Tetrakis(dimethylamido)hafnium adsorbed on a full inhibitor layer of 1,3-diisopropylimidazol-2-ylidene (bound by IiPr → C9H15N2* + ½ H2; 1.3 per nm²), less one molecule per cell, on bare W(110) (1.48 nm² cell) was studied in r2SCAN+rVV10, where its minimum interatomic distance between N of the adsorbed molecule and W of the substrate surface equals 2.23 Å, its minimum interatomic distance between Hf of the adsorbed molecule and W of the substrate surface equals 3.06 Å, its precursor Hf height relative to the top of the undisturbed layer (highest heavy atom) equals -0.8 Å and its net QTAIM (Bader) charge of the adsorbed species equals -0.27 e.